Task: estimate the r2SCAN meta-GGA result for HfTaSi2CGe3 (space group Cm, no. 8).
Answer: formation enthalpy 0.10 eV atom⁻¹

Q: What does HSE06 hybrid DFT give for TiWC (space group Cm, no. 8) (remark: doubtful: it includes the strain energy of another functional's geometry)?
A: The formation enthalpy is -0.54 eV atom⁻¹.